Computed values

2H-MoSe$_2$, K$_{\mathrm{Mo}}$ defect by r2SCAN+rVV10 (remark: this charge state isn't settled) => nearest-neighbour K–Se distance, charge state -3 2.79 angstrom, off-center displacement of K (charge state -3) 0.04 angstrom